Simulation summary

PET-OMat-S (machine-learned potential) gives ordered Ga$_{0.5}$Al$_{0.5}$P (No. 156) a heat of formation of -0.52 eV/atom.
LDA predicts that an isolated sheet of Bi1 Sb1 Te3 (No. 10) (1L) has a heat of formation of -0.10 eV/atom.
PBEsol gives Fe2NiAl3 (P-3m1) a heat of formation of -0.49 eV/atom.
r²SCAN+rVV10 predicts that Ge2 Ir1 Pt1 (No. 31) has a heat of formation of -0.47 eV/atom.
PBE gives 2H-GaAs (remark: doubtful: it includes the strain energy of another functional's geometry) a heat of formation of -0.32 eV/atom. Measurements on GaAs (cubic, F-43m) find a formation enthalpy of -72 kJ/mol.
r²SCAN predicts that matlockite-type BaFI (No. 129) (remark: doubtful: it includes the strain energy of another functional's geometry) has a heat of formation of -3.29 eV/atom.
PBEsol gives L12 FeNi$_3$ a heat of formation of -0.09 eV/atom.
AM05 gives ordered NaTa$_{0.5}$Nb$_{0.5}$S$_3$ (No. 146) a heat of formation of -1.10 eV/atom.
PBE predicts that HfTiSi4 (F222) (remark: doubtful: it includes the strain energy of another functional's geometry) has a heat of formation of -0.51 eV/atom.
PBE gives Cu9 Ni1 Pt2 (No. 123) (remark: doubtful: it includes the strain energy of another functional's geometry) a heat of formation of -0.03 eV/atom.
r²SCAN gives Ge4 Ti1 V1 (No. 22) (remark: doubtful: it includes the strain energy of another functional's geometry) a heat of formation of -0.24 eV/atom.
SevenNet-l3i5 (machine-learned potential) gives Sr2ZrTiO6 (Pmm2) a heat of formation of -3.16 eV/atom.
PBEsol predicts that Hf3 Mo1 N6 Ti2 (No. 189) (remark: doubtful: it includes the strain energy of another functional's geometry) has a heat of formation of -1.56 eV/atom.
PET-MAD-S 1.6 (machine-learned potential) gives ordered Hf$_{0.5}$Zr$_{0.5}$GeS (No. 99) a heat of formation of -1.26 eV/atom.
rev-vdW-DF2 gives an isolated sheet of Br1 Fe2 P1 (No. 99) (1L) a heat of formation of 0.00 eV/atom.
r²SCAN+D3(BJ) gives ordered In$_{0.5}$Ga$_{0.5}$Se$_{0.5}$Te$_{0.5}$ (No. 8) (remark: doubtful: it includes the strain energy of another functional's geometry) a heat of formation of -0.45 eV/atom.
MS2 gives Al3 Co1 (No. 221) (remark: doubtful: it includes the strain energy of another functional's geometry) a heat of formation of -0.20 eV/atom. In the lab, Al3 Co1 (phase not stated) shows a formation enthalpy of -36.4 kcal/mol (298 K).
PBEsol gives Zn5Se3Te2 (Imm2) a heat of formation of -0.54 eV/atom.
PET-MAD-S 1.6 (machine-learned potential) gives In1 N6 Sc2 Y3 (No. 8) a heat of formation of -1.71 eV/atom.
SevenNet-0 (machine-learned potential) gives Re2RuPtSi2 (Pmn21) a heat of formation of -0.27 eV/atom.
SevenNet-l3i5 (machine-learned potential) predicts that WTeS (C2/m) (remark: doubtful: it includes the strain energy of another functional's geometry) has a heat of formation of -0.40 eV/atom.
MACE-MPA-0 (machine-learned potential) gives ordered Ba$_{0.5}$Ca$_{0.5}$AlGa$_3$ (No. 21) a heat of formation of -0.37 eV/atom.
PBE gives Cr1 Mo3 N4 (No. 187) (remark: doubtful) a heat of formation of -0.39 eV/atom.
PET-OMat-S (machine-learned potential) predicts that ordered Sn$_{0.25}$Si$_{0.125}$Ge$_{0.625}$ (No. 46) has a heat of formation of 0.07 eV/atom.